Simulation summary

* Si adatom on Rh(111): r2SCAN+rVV10//rev-vdW-DF2 (remark: the same calculation in rev-vdW-DF2 missed its lab check; the slab's lower magnetic state isn't used) E_f (vs. SiH4(g), H2(g)) -1.54 eV
* PO adsorbed on the Al/Rh-terminated RhAl(110) surface: r2SCAN+rVV10//rev-vdW-DF2 (remark: the same calculation in rev-vdW-DF2 missed its lab check) formation energy E_f with respect to gaseous H2O, PH3 and H2 -1.43 eV
* SiH2CH2CHCH2 adsorbed on Si-terminated NiSi2(111): r2SCAN+rVV10//rev-vdW-DF2 (remark: the same calculation in rev-vdW-DF2 missed its lab check) formation energy E_f with respect to gaseous CH4, SiH4 and H2 1.74 eV
* Ti(CH3)(NH2)Cl3 adsorbed on the N/Ti-terminated TiN(100) surface: rev-vdW-DF2 (remark: this method missed its lab check) ΔEf (vs. Ti(s), CH4(g), HCl(g), NH3(g), H2(g)) -6.91 eV